First-principles data

r²SCAN+rVV10 gives the Sb_Se defect in Al4C2SSe (space group I-4) (1 in 8) a substitutional energy of 3.87 eV.
r²SCAN+D3(BJ) gives the Nb_Ga defect in h-gallium monotelluride (1 in 16) (remark: doubtful: a missing or small moment may come from starting with too little spin, or none) a substitutional energy of 2.66 eV.
DFT-PBEsol gives the La_Sr defect in SrHgPb (space group Cmc2_1) (1 in 8) a substitutional energy of 0.06 eV.
DFT-r2SCAN gives the Sn_Ga defect (4-fold site) in Ca2ZnGa3Al4 (space group P-4m2) (1 in 12) a substitutional energy of 0.58 eV.
DFT-HSE06 predicts that Cl substituting for O (site 3 of 3) in CaNb3O6 (space group Immm) (1 in 24) has a substitutional energy of 4.36 eV.
DFT-r2SCAN predicts that the S_C defect in rhombohedral graphite (carbon) (1 in 50) (remark: doubtful: it includes the strain energy of another functional's geometry) has a substitutional energy of 4.06 eV.
DFT-PBEsol gives the Ta_Ca defect (16-fold site) in Ca3Pt2Ga9 (space group C2/m) (1 in 6) a substitutional energy of 3.11 eV.
PET-OMat-S (machine-learned potential) gives the Pb_In defect in D019 Ti3In (1 in 6) a substitutional energy of 0.30 eV.
DFT-r2SCAN predicts that Ag substituting for Cu in Rb2NaCuF6 (space group Fm-3m) (1 in 4) has a substitutional energy of 2.29 eV.
vdW-DF3-opt1 predicts that the Hg_Al defect (site 1 of 2) in In5Al2Sb7 (space group Cm) (1 in 6) (remark: doubtful: it includes the strain energy of another functional's geometry) has a substitutional energy of 0.83 eV.
DFT-HSE06 predicts that Sn substituting for Si in LaScRhSi2 (space group I-4m2) (1 in 10) has a substitutional energy of 0.58 eV.
DFT (LDA) gives the Zr_Hf defect in Hf2GaAl3 (space group R-3m) (1 in 8) (remark: doubtful: it includes the strain energy of another functional's geometry) a substitutional energy of -0.31 eV.